Computed values

compound & space group & system & functional & remark & result \\
\hline
β-silicon nitride & - & carbon-for-nitrogen substitution neighboring an aluminum-for-silicon substitution, lowest-energy configuration for each charge state & HSE & the supercell may bias an open shell's anisotropy; not checked against measurements & variation in defect formation energy with Fermi level at the top of the valence band, charge state +1, isotropic volume change of -1.5% 134 meV; variation in defect formation energy with Fermi level at the top of the valence band, charge state +1, isotropic volume change of +1.5% -142 meV; change in defect formation energy at -2% biaxial strain in the (001) plane for charge state +1, with the Fermi level at the VBM 551 meV; change in defect formation energy at +2% biaxial strain in the (001) plane for charge state +1, with the Fermi level at the VBM -685 meV; ΔE_form (-1% strain, uniaxial stress ∥ [100], q = +1, EF at VBM, most stable orientation) 44 meV; ΔE_form (+1% strain, uniaxial stress ∥ [100], q = +1, EF at VBM, most stable orientation) -136 meV \\
iridium monosilicide (IrSi) & Pnma & MnP-type cell with c > a > b, [010] shear loading on (101), otherwise stress-free & GGA-PBEsol & - & true shear stress τ at γ = 1.4% 1.63 GPa; true shear stress τ at γ = 3.5% 4.03 GPa; true shear stress τ at γ = 7% 7.70 GPa; true shear stress τ at γ = 10.5% 10.4 GPa; true shear stress τ at γ = 14% 11.6 GPa; true shear stress τ at γ = 15.8% 11.9 GPa \\
bare Co(0001) & - & C atom (bonded to H, 2 C and Ru, and to Co of the surface) of intact adsorbed RuCp2, coverage 1.19 per nm² & PBEsol ΔSCF on r2SCAN+rVV10 geometries & not checked against measurements; partly dissociated, with a bond stretched by over 18%; at best metastable, as a reacted form is lower & vacuum-referenced C 1s binding-energy shift (work function of the adsorbate-free surface added) vs. C bonded to H, 2 C and Ru in gas-phase bis(cyclopentadienyl)ruthenium -0.78 eV \\
N atom on Ru(0001) precovered with 3.1 N,N′-dimethylacetamidinate (Me-amd) groups per nm² & - & 1.59 nm² cell, Me-amd: N,N'-dimethylacetamidinate & RPBE//rev-vdW-DF2 & the same calculation in rev-vdW-DF2 missed its lab check on clean surfaces; the clean surface's cell may differ in width & E_ads − E_ads(clean surface), positive if weaker 0.21 eV \\
amorphous SiC:H with a hydrogen content of 42 at.% (simulation cell Si40C44H60) & - & reaction Si-H + HBr → Si-Br + H2 of one molecule with one Si-H bond, for one typical 1.48 Å Si–H bond, with the attacked Si bonded to 1 H, 1 C and 2 Si, and the leaving H to 1 Si & PBE0-D3(BJ) on r2SCAN+rVV10 geometries & the glass is a bond-switching model; the highest of 2 saddles; a higher saddle may lie on the way & theoretical Eg (Γ point, TS) 2.91 eV \\
clean wurtzite ZnO(10-10) & - & C atom (in C2H3O2; bonded to 3 H and C) of reacted acetic acid (split into C2H3O2 (on Zn) and H (on O)), adsorbed at a surface density of 0.75 × 10¹⁴ per cm² & r2SCAN ΔSCF on r2SCAN+rVV10 geometries & not checked against measurements; other products may be lower & C 1s core-level shift (CLS) from the line of C with bonds to 3 H and to C in gas-phase AcOH -1.19 eV; C 1s chemical shift in the initial-state approximation, referenced to carbon bonded to 3 H and one C in the free AcOH molecule -0.05 eV; core-hole screening contribution to the C 1s binding energy shift with respect to C bound to 3 H and another C in gaseous AcOH -1.14 eV \\
TiN(100) clean surface & - & reaction TiCl4 → TiCl3* + Cl* (dissociative adsorption), periodic surface cell, 1.16 nm² & transition-state theory on rev-vdW-DF2//r2SCAN+rVV10 & r2SCAN+rVV10 missed its lab check on barriers; a structure isn't fully relaxed & log k (base 10, s⁻¹) referenced to the adsorbed state, T = 100 °C -3.0; log k (base 10, s⁻¹) referenced to the adsorbed state, T = 200 °C 0.5; log k (base 10, s⁻¹) referenced to the adsorbed state, T = 300 °C 2.8; log k (base 10, s⁻¹) referenced to the adsorbed state, T = 400 °C 4.4 \\
alpha-gallium nitride & - & magnesium-for-gallium substitution neighboring a calcium-for-gallium substitution, charge 0, spin 1, about C1 symmetry, nucleus: N with 2 Ga at 1.93 Å, 1 Mg at 2.09 Å and 1 Ca at 2.23 Å, with the most spin & r2SCAN on HSE06 geometries & - & quadrupolar coupling constant CQ for nitrogen-14 4.13 MHz; ∫(ρ↑ − ρ↓) dV over the atom's Voronoi cell 0.722 electrons \\
SiH3CH3* → CH3* + SiH3* on Si-terminated CoSi2(111) with 3.6 CO nm⁻² preadsorbed & - & cell cross-section 1.12 nm^2 & harmonic transition-state theory on RPBE//rev-vdW-DF2 & - & log10 of the reverse rate constant in s⁻¹ at 300 °C, per site at unit coverages -6.5; log10(sr) at 300 °C, with sr the reactive sticking coefficient without blocking by the layer -24.1 \\
zincblende GeSi & - & oxygen interstitial neighboring a phosphorus-for-germanium substitution, an ordered alloy, charge -1, C2v symmetry, local vibrational mode: the 7th highest of 8, in a phonon gap & r²SCAN & its lab check passed, but had no case like this & ν_harm(¹⁸O) − ν_harm(¹⁶O) for isotopic substitution of the defect O -0.5 cm⁻¹ \\
HfO2(-111) (monoclinic, fluorinated, F coverage 18.3 nm⁻²) & - & surface O atom (bonded to 2 Hf; 3.6 Å below the adsorbate-free surface's top heavy atom) beside intact adsorbed SiH(NMe2)3, adsorbed at a surface density of 0.76 × 10¹⁴ per cm² & r2SCAN+rVV10 & the surface is metastable, as it has a lower form; a bond of the surface opens & minimum O–Hf bond length 1.89 angstrom; maximum O–Hf bond length 1.97 angstrom \\
clean MgO(100) surface & - & N atom (bonded to 2 C and Sn, and to Mg of the surface; one of 3 alike) of intact adsorbed Sn(NMe2)4, adsorbed at a surface density of 0.71 × 10¹⁴ per cm² & r2SCAN ΔSCF on r2SCAN+rVV10 geometries & its lab check passed, but had no case like this & N 1s binding energy (referenced to the vacuum level of the adsorbate-free surface, calibrated to one measured line) 402.77 eV \\
phosphorus (P) & Cmce & A17 type, a < c < b, [001] tensile loading with all other stress components relaxed & r2SCAN+rVV10 & - & true stress σ at a tensile strain of 1% 0.51 GPa; true stress σ at a tensile strain of 2.5% 1.26 GPa; true stress σ at a tensile strain of 5% 2.46 GPa; true stress σ at a tensile strain of 7.5% 3.57 GPa; true stress σ at a tensile strain of 10% 4.53 GPa; true stress σ at a tensile strain of 12.5% 5.43 GPa \\
gaseous MoO2Cl2(thf) & - & name: dichlorodioxo(tetrahydrofuran)molybdenum & ωB97M-V//ωB97X-D3(BJ) & - & ΔE for relaxation of the cation from the neutral geometry to a weakly bound fragment complex -1.25 eV; energy change of the anion on relaxation from the neutral geometry (anion consists of weakly bound fragments) -1.11 eV \\
reaction CuCl* + H* → Cu* + HCl* on Al/Cu-terminated θ-CuAl2(101) & - & - & optB88-vdW//rev-vdW-DF2 & this method puts whole depositions too far uphill & ΔE_rxn (species adsorbed separately) 1.39 eV \\
oxidation of the Si-H bond of SiH2(NH2)-H (H-rich nitride or polysilazane cluster model) by H2O2(aq) & - & stepwise oxidative pathway, 1 M etchant, 3 added explicit waters & ωB97M-V/SMD//B3LYP-D4 & this method missed its lab check & electronic energy of the reactant complex relative to the isolated reactants -29.0 kJ mol⁻¹; Eel(adduct intermediate) − Eel(separated reactants) -77.3 kJ mol⁻¹; electronic energy change from the isolated reactants to the product complex -511.4 kJ mol⁻¹ \\
alpha-quartz silica & P3_221 & sulfur-for-oxygen substitution neighboring a hafnium-for-silicon substitution, charge 0, atom: O with 1 Si at 1.60 Å and 1 Hf at 1.92 Å, 1.9 Å from the defect & PBEsol ΔSCF on r2SCAN geometries & such values missed their lab check & O 1s binding energy shift with respect to the pristine bulk -0.94 eV \\
reaction Al(acac)I* → AlI* + acac* on Al/Cu-terminated η2-CuAl(001) (axes b < c < a) & - & acac: acetylacetonate & r2SCAN+rVV10//rev-vdW-DF2 & this method puts whole depositions too far uphill & ΔE_rxn (species adsorbed separately) 1.21 eV \\
anatase TiO2 (I41/amd) with Cl on 0.781% of the O sites (4.6×10²⁰ cm⁻³) & - & periodic array of neutral dopants, at the undoped r2SCAN lattice, site symmetry m, no spin-orbit coupling & TASK on r2SCAN geometries & not checked against measurements; another form is close in energy, and other methods may prefer it & free-electron density normalized to the dopant density (n/N_dop) 1 \\
cubic boron arsenide & F-43m & silicon interstitial, electrically neutral, 1x10^20 defects/cc & r2SCAN + T-matrix and Boltzmann transport & this method missed its lab check; its structure depends on the supercell's size & phonon thermal conductivity at room temperature including only the defect's force-constant perturbation and not its mass 88.1 W/m·K \\
zinc-blende GaAs & F-43m & Si on Ga's site next to a vacancy of Ga, charge 0, spin 1, about C1 symmetry, nucleus: As with 3 Ga at 2.43 to 2.46 Å, 3.66 Å from the atom with the most spin & HSE & the ground state is unsure; rough, as it's sensitive to the k-mesh & ⁷⁵As nuclear quadrupole coupling constant -33.2 MHz; ηQ 0.32 \\
clean (0001) surface of hexagonal La2O3 & - & F atom (bonded to 3 La of the surface; F-surface La 2.38 to 2.55 Å) of reacted NF3 (split into NO (with O from the slab, on La and O) and 3 × F (on La)), adsorbed at a surface density of 0.83 × 10¹⁴ per cm² & r2SCAN ΔSCF on r2SCAN+rVV10 geometries & not checked against measurements; other products may be lower & F 1s BE shift, initial-state part (reference: F bonded to N in gas-phase NF3) -3.69 eV \\
O at an interstitial site in amorphous In-Ga-Zn oxide (In:Ga:Zn = 1:1:4 at. ratio) & - & site that relaxes to a peroxide ion in charge state 0, with one O bonded to Zn at 2.00 Å and In at 2.20 Å and the second O to two Zn at 1.97 and 1.99 Å, EF = E_CBM, μ referenced to ½O2 & HSE & a learned potential made the glass; not checked against measurements, and a related check on crystals missed; one site in one model; includes a lasting rearrangement of the glass & E_f (q = -2) -1.26 eV \\
bare Ti(0001) & - & surface Ti atom (bonded to H and 9 Ti; level with the adsorbate-free surface's top heavy atom; one of 4 alike) beside the adsorbed product of the step H2 → H* + H* (H2 dissociates at a bond to H), coverage 0.84 per nm² & r2SCAN on r2SCAN+rVV10 geometries & the product may have lower forms & atoms-in-molecules (AIM) charge on Ti in the ground state 0.00 e; Bader charge on core-ionised Ti, counting the hole's positive charge -0.55 e \\